First-principles data

Compound & Symmetry & Case & Method & Remark & Result \\
\hline
amorphous indium gallium oxide with an atomic In:Ga ratio of 1:2 & - & O atom (bonded to 1 In and 2 Ga; 2.68 Å from the defect) at interstitial H (charge +1; as a hydroxyl; nearest metals Ga at 2.4 Å, Ga at 2.5 Å, In at 2.5 Å, Ga at 2.6 Å and In at 2.8 Å) & r2SCAN meta-GGA & not checked against measurements; a learned potential made the glass; without the cell's charged background, about 0.2 eV higher per unit of positive charge; with the core hole its sign may differ & initial-state O 1s core-level binding energy shift relative to the O average in the defect-free film 0.11 eV; initial-state O 1s core-level shift (CLS) from the same atom's binding energy in the pristine structure 0.17 eV \\
4H-SiC(0001), with one H on each top Si atom, after adsorbing 6.1 HF per nm² & - & removal of one surface atom as SiF4(g), 0.98 nm² cell & RPBE//r²SCAN+rVV10 & not checked against measurements; a rebuilt layer, which a real surface needn't reach; an upper bound; on the hexagonally stacked one of this polytype's two terraces & energy of removal at the most favourable site found, using surface ligands where any are needed 2.03 eV \\
rhombohedral perovskite lanthanum aluminum oxide & - & cobalt substituting for aluminum, net magnetization 2 μB (q = 0), 3 μB (q = -1), metastable geometry for q = 0 & DD-r²SCAN & a lower electronic state was found; such values missed their lab check & energy released on relaxing charge state 0 from the equilibrium geometry of charge state -1 to its own 1.18 eV; Huang–Rhys S of the final charge state 0 after a vertical transition at the geometry of charge state -1 21; ħω_eff, charge state q = 0, along the 0/-1 configuration coordinate 49 meV; energy released on relaxing charge state -1 from the equilibrium geometry of charge state 0 to its own 1.27 eV; Huang–Rhys S of the final charge state -1 after a vertical transition at the geometry of charge state 0 23; ħω_eff, charge state q = -1, along the 0/-1 configuration coordinate 50 meV \\
amorphous gallium zinc oxide with an atomic Ga:Zn ratio of 1:2 & - & O atom (bonded to 4 Zn; 3.88 Å from the defect) at interstitial H (charge +1; as a hydroxyl; nearest metals Zn at 2.3 Å, Zn at 2.4 Å, Ga at 2.6 Å, Zn at 2.7 Å and Zn at 3.1 Å) & r2SCAN meta-GGA & not checked against measurements; a learned potential made the glass; includes a lasting rearrangement of the glass; without the cell's charged background, about 0.2 eV higher per unit of positive charge; with the core hole its sign may differ & initial-state O 1s core-level binding energy shift relative to the O average in the defect-free film -0.06 eV; initial-state O 1s core-level shift (CLS) from the same atom's binding energy in the pristine structure 0.05 eV \\
H-terminated Ge(110) & - & reaction Ga(CH3)3(g) + H* → Ga(CH3)2* + CH4(g) (exchange with a surface group; the two bonds swap partners) at a surface Ge atom, 1.36 nm² surface cell & transition-state theory on r²SCAN+rVV10 & not checked against measurements & log10 r (r in s⁻¹ per free site), from the gas phase at 1 Torr and 300 °C -6.0; log10 r (r in s⁻¹ per free site), from the gas phase at 1 Torr and 400 °C -5.1; log10 r (r in s⁻¹ per free site), from the gas phase at 1 Torr and 500 °C -4.5; base-10 logarithm of the rate constant (s⁻¹) at 300 °C, with the adsorbed state as the initial state 2.9; base-10 logarithm of the rate constant (s⁻¹) at 400 °C, with the adsorbed state as the initial state 4.2; base-10 logarithm of the rate constant (s⁻¹) at 500 °C, with the adsorbed state as the initial state 5.2 \\
monoclinic zirconium oxide & - & strontium substituting for zirconium next to germanium substituting for zirconium, charge -1, spin 1/2, about C1 symmetry, nucleus: Ge with 6 O at 1.85 to 2.05 Å, part of the defect, 2.92 Å from the atom with the most spin & DD-PBE0 on HSE06 geometries & this charge is never the stable one & e²qQ/h of ⁷³Ge 8.90 MHz; Voronoi spin population of the atom -0.005 electrons \\
amorphous indium gallium oxide with an atomic In:Ga ratio of 1:1 & - & O atom (bonded to 1 In and 2 Ga; 2.69 Å from the defect) at an O vacancy holding one H (charge -1; as H on metal; the missing O was bonded to 1 In and 2 Ga; nearest metals Ga at 1.7 Å, In at 2.0 Å, Ga at 3.0 Å, Ga at 3.5 Å and Ga at 3.5 Å) & HSE06 on r²SCAN geometries & such values missed their lab check; a learned potential made the glass; it may ionize in a larger cell; metals trap two of the electrons, and in HSE06 such forms are almost never as stable as charge +1; includes a lasting rearrangement of the glass & electric quadrupole coupling constant C_Q of the O-17 nucleus 5.49 MHz \\
osmium monosilicide (OsSi) & Pm-3m, no. 221 & free-standing 0.73 nm thick (100) film, 5 atomic layers, Si-terminated on both sides, T = 300 K, transport along [010] & PBEsol on rescaled r²SCAN geometries & not checked against measurements; a lower magnetic state may have been missed; functionals differ widely on its moments & ballistic-limit G/W 9.34 G₀/nm; ballistic conductance per unit area 0.986 ×10¹⁵ S/m²; per-area ballistic conductance ratio (G/A)/(G/A)_bulk 2.22; CRTA conductivity divided by the bulk value at identical τ 0.738 \\
pristine (111) facet of Al & - & ordered monolayer of the amine C4H11N (R-NH2 → RNH2*, R = butyl), 2-molecule cell, 4.15 molecules/nm² & rev-vdW-DF2 & this kind of calculation missed its lab check & monolayer thickness d between the uppermost atoms of the uncoated substrate and of the molecules, neglecting H 7.2 Å \\
α-quartz silicon dioxide & P3221, no. 154 & iridium substituting for silicon, charge -1, spin 1, about C2 symmetry, nucleus: O with 2 Si at 1.60 to 1.62 Å, 4.34 Å from the atom with the most spin, mean of 2 alike & PBEsol on HSE06 geometries & - & ¹⁷O isotropic hyperfine coupling constant -1.62 MHz; electron–nuclear dipolar coupling constant T for ¹⁷O (A∥ = A_iso + 2T) -0.52 MHz; ¹⁷O NQCC -4.68 MHz; Voronoi spin population of the atom 0.006 electrons \\
amorphous InGaZnO4 quenched at 3 K/ps & - & O atom (bonded to 2 In and 2 Ga; 3.56 Å from the defect) at an O vacancy (charge +2; the missing O was bonded to 1 In, 1 Ga and 1 Zn; nearest metals In at 2.1 Å, Ga at 2.4 Å, Zn at 2.7 Å, Ga at 3.6 Å and Ga at 3.7 Å) & r2SCAN meta-GGA & such values missed their lab check; a learned potential made the glass; includes a lasting rearrangement of the glass & electric quadrupole coupling constant C_Q of the O-17 nucleus -2.90 MHz; electric-field-gradient (EFG) asymmetry η 0.53 \\
the reaction Ru(hfac)2(CO)2* → Ru(hfac)2(CO)* + CO* on Ru(0001) precovered with 13.2 Al per nm² & - & 1.59 nm² cell, hfac: hexafluoroacetylacetonate & rev-vdW-DF2 & this method missed its lab check on clean surfaces' barriers; the surface itself rearranges; the search may have missed a lower arrangement of the layer; it binds differently on the clean surface & transition-state energy relative to that on the clean surface, both referenced to the gas phase 0.59 eV \\